DFT results

| Crystal | Space group | Functional | Result |
|---|---|---|---|
| Li3CrO4 | P2_12_12_1 | r2SCAN+U | density 2.67 g/cm³; energy above competing phases 6 meV/atom |
| Y3NTe3 | P2_1/c | r2SCAN+rVV10 | density 5.60 g/cm³; energy above competing phases -3 meV/atom; cohesive energy 5.41 eV/atom |
| Ho4InSe2 | Cmcm | r2SCAN+rVV10 | density 8.48 g/cm³; energy above competing phases 17 meV/atom; states at Fermi level 0.61 per eV per atom |
| Mg2Si5N8 | Cc | DFT (r2SCAN) | density 2.97 g/cm³; energy above competing phases 56 meV/atom; cohesive energy 5.61 eV/atom |